formula; space group; system; functional; remark; result
amorphous In-Ga-Zn-O (In:Ga:Zn = 2:1:1); -; mean spectrum of 8 random O atoms, defect-free, quenched sample 2, 1 eV broadening, energy scale calibrated to ZnO's measured peak; r2SCAN with a full core hole; "not checked against measurements; a learned potential made the glass"; "peak cross-section of the O K-edge absorption (1st of 2 peaks) 0.88 Mb; peak cross-section of the O K-edge absorption (2nd of 2 peaks) 0.76 Mb"
second intermediate in the aqueous cleavage of the Si-O bond of Si(NH2)3-OSiH3 (a cluster model of silicon oxynitride) by acid hydrolysis with H3O⁺; -; "3 further explicit waters, etchant at 1 mol/L, associative path; at this point: adduct"; ωB97M-V/SMD//B3LYP-D4; -; "Si-O Wiberg bond order (bond to the leaving group) 0.67; intrinsic atomic orbital charge on the central Si 1.80 e; intrinsic atomic orbital charge on the leaving O -1.02 e"
reaction TaH₂Cl₃(g) → TaH₂Cl₂(g) + Cl(g); -; -; CCSD(T)//ωB97X-D3(BJ); not checked against measurements; bond dissociation energy at 0 K 4.14 eV
4H-SiC; -; pair made of substitutional nitrogen on the carbon site and substitutional fluorine on the carbon site, in its lowest form at each charge; HSE06 hybrid DFT; not checked against measurements; "change in formation energy at a hydrostatic volume change of -1.5% (charge -1, Fermi level at the valence band top) 128 meV; change in formation energy at a hydrostatic volume change of +1.5% (charge -1, Fermi level at the valence band top) -134 meV; change in formation energy at +2% biaxial strain in the (001) plane (charge -1, Fermi level at the valence band top) -255 meV; change in formation energy at +1% strain under uniaxial stress along [100] in the most favourable orientation (charge -1, Fermi level at the valence band top) -87 meV"
amorphous In-Ga-Zn-O (In:Ga:Zn = 3:1:2); -; "O atom (neighbours Zn at 2.02 Å (which has 4 O), In at 2.15 Å (5 O), In at 2.17 Å (6 O), Zn at 2.23 Å (5 O); 3.23 Å from the defect) at an O vacancy holding one H (charge +1; as H on metal; the missing O was bonded to 2 In and 2 Zn; nearest metals Zn at 1.8 Å, In at 2.1 Å, In at 2.5 Å, Zn at 2.6 Å and In at 3.1 Å)"; HSE06 ΔSCF on r2SCAN geometries; "not checked against measurements; a learned potential made the glass; without the cell's charged background, about 0.2 eV higher per unit of positive charge"; core-level O 1s binding-energy shift (relative to its element's mean in the defect-free film) -0.15 eV
hydroxylated anatase TiO₂(001) slab with 4.7 terminally bound OH per nm² of surface; -; "N atom (in C11H24HfN3; bonded to 2 C and Hf; N-C 1.44 to 1.45 Å, N-Hf 2.01 Å) of reacted HfCp(NMe2)3 (turned into C11H24HfN3 (with H from the slab, on O)), coverage 0.78 per nm²"; HSE06 ΔSCF on r2SCAN+rVV10 geometries; "not checked against measurements; the real surface's full reconstruction is left out; other products may be lower"; core-level N 1s binding-energy shift (relative to N bonded to 2 C and Hf in gaseous HfCp(NMe2)3) -0.25 eV
gaseous CH2FCN; -; name: fluoroacetonitrile; r2SCAN-D4//ωB97X-D3(BJ); -; adiabatic ionization energy 11.94 eV
the reaction SiClN(CH3)2* → N(CH3)2* + SiCl* on Si-terminated CoSi2(111); -; -; harmonic transition-state theory on RPBE//rev-vdW-DF2; -; "log10 of the forward rate constant in s⁻¹ (200 °C) 9.7; log10 of the forward rate constant in s⁻¹ (300 °C) 10.3; log10 of the forward rate constant in s⁻¹ (400 °C) 10.7; log10 of the backward rate constant in s⁻¹ (300 °C, per site at unit coverages) 10.0"
clean Ru(0001); -; "(cyclopentadienyl)tris(dimethylamido)hafnium adsorbed on a full inhibitor layer of isopropanol (bound by iPrOH → C3H7O* + ½ H2; 3.8 per nm²), 1.57 nm² cell"; transition-state theory on optB88-vdW//r2SCAN+rVV10; "not checked against measurements; with estimated vibrations"; "log10 of the rate constant of molecular desorption in s⁻¹ (150 °C) 10.6; log10 of the rate constant of molecular desorption in s⁻¹ (250 °C) 12.3"
amorphous Al2O3 with 7.2 OH per nm²; -; "reaction [C4H12NSi]* + Mo(MeCp)(CO)2(NO) → [C4H12NSi]Mo(MeCp)(CO)(NO)* + CO (Mo(MeCp)(CO)2(NO) = dicarbonyl(methylcyclopentadienyl)(nitrosyl)molybdenum) at a full inhibitor layer of bis(dimethylamino)dimethylsilane (bound by SiMe2(NMe2)2 + H* → SiC4H12N* + C2H7N; 1.8 per nm²), 1.11 nm² cell"; ωB97M-V//r2SCAN+rVV10; "not checked against measurements; one patch of a glass that a learned potential made; the slab has a lower form"; "reaction energy (from the separated reactants to the adsorbed products) 0.28 eV; reaction energy (from the separated reactants to the separated products) 0.47 eV"
Si₃N₄; -; primary N recoil, β-Si3N4 structure, off the threefold axes, bonded to 3 Si, 182-atom cell at 0 K, kicked about 3° off the line of one of its bonds, towards that neighbour, 3° from pointing at a bonded neighbour, 90° from the c axis, on a line that passes 0.1 Å from the Si atom 1.7 Å ahead; r2SCAN molecular dynamics; not checked against measurements; "threshold displacement energy (for any lasting damage) 44.8 eV; threshold displacement energy (for a Frenkel pair, not necessarily of the struck atom) 44.8 eV"
intermediate of the gas-phase silylation Pt(MeCp)(CH3)3 + SiH2Cl2 → Pt(SiHCl2)(MeCp)(CH3)2 + CH4; -; singlet, whose only reacting bonds are the old Pt-C and the new Pt-Si; PW6B95-D3(BJ)//ωB97X-D3(BJ); not checked against measurements; enthalpy at 298 K relative to the separated reactants 93.4 kJ/mol
SiClI adsorbed on Si-terminated PtSi(011) (axes b < a < c); -; -; RPBE//rev-vdW-DF2; the same calculation in rev-vdW-DF2 missed its lab check; formation energy (against HCl(g), SiH4(g), HI(g) and H2(g)) -1.42 eV
an N dangling bond (backed by three Ga) with added H near the interface of SiO2 on the polar faces of GaN; -; 1.1 Å into the GaN from interface 2, the N face, (000-1), of GaN against SiO2; HSE06 hybrid DFT; "one site in one model; a lower structure may be missing; not checked against measurements"; "binding energy (positive if bound) relative to a free H atom (charge 0 before and after) 4.97 eV; binding energy (positive if bound) relative to a free H atom (Fermi level at the VBM of GaN) 4.97 eV; binding energy (positive if bound) relative to a free H atom (Fermi level at mid-gap of GaN) 4.97 eV; binding energy (positive if bound) relative to a free H atom (Fermi level at the CBM of GaN) 3.48 eV"
half-Heusler MgAuSn; F-43m; -; RPBE; not checked against measurements; "ballistic conductance per area (across the (001) plane) 0.575 ×10¹⁵ S/m²; ballistic conductance per area (across the (110) plane) 0.574 ×10¹⁵ S/m²; ballistic conductance per area (across the (111) plane) 0.594 ×10¹⁵ S/m²; ballistic conductance per area (mean over all planes) 0.581 ×10¹⁵ S/m²"
TiO₂ (rutile); -; (100) film strained 25% of the way to the lattice of RhO2, space group Pnn2; DFT (PBEsol); not checked against measurements; "lowest zone-center optical phonon (24-atom cell, no LO-TO splitting) 23 cm-1; highest zone-center optical phonon (24-atom cell, no LO-TO splitting) 797 cm-1"
the gas-phase dissociative ionization e⁻ + RuH2(CO) → RuH2⁺ (rearranged) + CO + 2 e⁻; -; -; CCSD(T)//ωB97X-D3(BJ); "not checked against measurements; a large triples correction"; thermochemical threshold energy at 0 K 9.94 eV
diamond cubic Si; Fd-3m; pair made of hydrogen at an interstitial site and a substitutional gold dopant, charge -1, spin 1/2, about C1 symmetry, nucleus: Si with 4 Si at 2.36 to 2.37 Å, 5.95 Å from the atom with the most spin; r2SCAN on HSE06 geometries; -; net spin on the atom (in its Voronoi cell) 0.037 electrons
HfO₂:Co (Pca2₁, 6.25% cation-site substitution, 3.12% of O sites vacant for charge balance); -; stress-free, one quasi-random Hf30Co2O62 cell, lowest unconstrained path found for polarization reversal in 32 formula units; r2SCAN+rVV10; -; "volume per cation site (at the transition state) 32.78 Å³; calculated band gap (at the transition state) 2.00 eV"
elementary step CH₂CCHCH* + * → CH₂CCHC* + H* on Ir(111); -; -; harmonic transition-state theory on rev-vdW-DF2; this method missed its lab check on barriers; "log10 of the forward rate constant in s⁻¹ (200 °C) 9.0; log10 of the forward rate constant in s⁻¹ (300 °C) 9.7; log10 of the forward rate constant in s⁻¹ (400 °C) 10.2; log10 of the backward rate constant in s⁻¹ (300 °C, per site at unit coverages) 8.7"
clean Mo(110); -; "surface Mo atom (bonded to 10 Mo, and to In of the adsorbate; level with the adsorbate-free surface's top heavy atom; one of 3 alike) beside intact adsorbed InMe3, coverage 0.89 per nm²"; r2SCAN+rVV10; "partly dissociated, with a bond stretched by over 18%; at best metastable, as a reacted form is lower"; "shortest bond length Mo-Mo 2.65 Å; longest bond length Mo-Mo 3.21 Å; bond length Mo-In (to the adsorbate) 2.92 Å"
wurtzite-structure ZnO with 16.7% of its cation sites occupied by Mg; -; stress-free, one quasi-random Zn40Mg8O48 cell, uniform polarization reversal through the layered hexagonal structure; HSE06 on r2SCAN+rVV10 geometries; -; calculated band gap (at the transition state) 3.02 eV
substitutional N on the O site in amorphous Ga-Zn-O (Ga:Zn = 5:1); -; at an O site originally bonded to Ga at 1.83 Å, Ga at 1.84 Å, Ga at 1.92 Å; HSE06 (relaxed in HSE06); "a learned potential made the glass; not checked against measurements, and a related check on crystals missed; one site in one model"; "reaction energy of filling the O vacancy (negative if favourable) (from ½N2, charge 0 when empty and -1 when filled, Fermi level at the conduction band minimum) -0.72 eV; reaction energy of filling the O vacancy (negative if favourable) (from ½N2, charge +2 when empty and -1 when filled, Fermi level at the conduction band minimum) -3.28 eV"
Ge-terminated Si(001)-(2×1), clean apart from the reaction site, with Ge as the top atomic layer; -; "reaction SiH2* → Si* + H2(g) (elimination from an adsorbed fragment; the group's H leaves with one of its own H atoms) bridging the two atoms of one dimer (Ge and Ge), 2.36 nm² cell"; r2SCAN+rVV10; -; "H-H distance at the transition state (a bond that the reaction forms) 0.99 Å; Si-H distance at the transition state (a bond that the reaction breaks, shorter of two) 1.64 Å; Si-H distance at the transition state (a bond that the reaction breaks, longer of two) 1.71 Å; lower bound on the transition state's imaginary frequency 498 cm-1"
MoFCl₄ + Cl⁺ + 2e⁻ channel in the electron ionization of gas-phase MoFCl₅; -; -; PBE0-D3(BJ)//ωB97X-D3(BJ); not checked against measurements; thermochemical threshold energy at 0 K 14.31 eV
bimolecular gas-phase addition step SiH₄ + MoO₂Br₂ → Mo(SiH₃O)(OH)Br₂; -; -; r2SCAN-D4//ωB97X-D3(BJ); not checked against measurements; reaction enthalpy at 298 K -34.3 kJ/mol
gas-phase dissociative electron attachment e⁻ + Co(CO)2(NO)(CNMe) → Co(CO)2(NO)⁻ + CNMe; -; CNMe: methyl isocyanide; PBE0-D3(BJ)//ωB97X-D3(BJ); not checked against measurements; thermochemical threshold energy at 0 K -0.16 eV
Hf₀.₅Zr₀.₅O₂ with the monoclinic P21/c structure, Sm acceptors on 6.25% of the cation sublattice, O-site vacancies (1.56%) providing charge compensation; -; stress-free, one quasi-random Hf15Zr15Sm2O63 cell; DFT-LDA; -; "mean static permittivity (at fixed strain) 18.3; lowest principal static permittivity (at fixed strain) 15.4; middle principal static permittivity (at fixed strain) 18.8; highest principal static permittivity (at fixed strain) 20.6"
amorphous HfO2 with 6.7 OH per nm²; -; "reaction C2H2N3* + H* → triazole at a full inhibitor layer of 1,2,4-triazole (bound by triazole + OH* → C2H2N3* + H2O; 4.2 per nm²), 1.19 nm² cell"; optB88-vdW//r2SCAN+rVV10; "r2SCAN+rVV10 missed its lab check on layers' densities and losses; one patch of a glass that a learned potential made; other bonds change too"; "activation barrier 1.11 eV; reaction energy (to the adsorbed products) 0.18 eV; reaction energy (to the separated products) 1.80 eV; desorption energy of the gaseous product 1.63 eV"
reaction Ti(CH2)* → Ti* + CH2* on Si-terminated C49-TiSi2(021) (axes a < c < b); -; -; rev-vdW-DF2; "this method missed its lab check; the saddle has no imaginary mode on a rigid slab; an earlier saddle may be higher"; activation barrier from the adsorbed reactant 0.30 eV
TiB₂; P6/mmm; copper impurity atoms dissolved, rich limits set by the pure elements or spontaneous vacancies, ignoring other compounds; r2SCAN meta-GGA; "this method missed its lab check; may not be converged with the cell's size; this route is in doubt"; "equilibrium activation energy of diffusion by Ti vacancies, from its most stable site (Ti-rich) 13.34 eV; equilibrium activation energy of diffusion by Ti vacancies, from its most stable site (B-rich) 6.68 eV"
P2O5-SiO2 glass with an atomic ratio Si:P of 8:1 (model composition Si₃₂P₄O₇₄); -; reaction P-O + HF → P-F + H-O of one molecule with one P-O bond, at one 1.58 Å bond picked for a low transition state, with the attacked P bonded to 4 O, and the leaving O to 2 P at an angle of 132° to the bond; r2SCAN+rVV10; "this method missed its lab check on reaction energies; the glass is a bond-switching model"; reaction energy (from the free gas and the empty glass, negative if favourable) -0.46 eV